DFT results

Calculations on Y<sub>2</sub>Se<sub>3</sub> (diyttrium triselenide) (C2/c) with PET-OMat-S (machine-learned potential) yield a formation energy per atom of -1.89 eV/atom.
With LDA, we obtain for intermetallic LaRhSn<sub>3</sub> (I4mm) (remark: doubtful: it includes the strain energy of another functional's geometry) a formation energy per atom of -0.68 eV/atom.
With SCAN+rVV10, we obtain for CsNaMg2AsP (Imm2) a formation energy per atom of -0.74 eV/atom.
With HSE06, we obtain for the calcium gold silver germanide CaAuAgGe<sub>2</sub> (I-4m2) a formation energy per atom of -0.37 eV/atom.